DFT results

Q: What does DFT (r2SCAN) give for Ca3Ag3AsP2 (P-62m, hexagonal)?
A: The atomic volume is 20 Å3/atom.

Q: What does SevenNet-l3i5 (machine-learned potential) give for Co2ZrSi2 (I4/mmm, tetragonal)?
A: The atomic volume is 14 Å3/atom.